r2SCAN+rVV10 predicts that initially adsorbate-free monoclinic HfO2(001) (restructured, HF uptake of 17.1 molecules nm⁻²) (A = 1.05 nm² per surface cell) (remark: a rebuilt layer, which a real surface needn't reach; from a provisional projection) has a mean F-Hf ICOHP (added F bonded to 2 Hf, with at least one of those over 0.6 Å above it) of -3.77 eV and a mean F-Hf bond order ICOBI (added F bonded to 2 Hf, with at least one of those over 0.6 Å above it) of 0.38.